Calculated properties

ZrPt5Cu2 (space group I4/mmm) / r2SCAN / B0: 224 GPa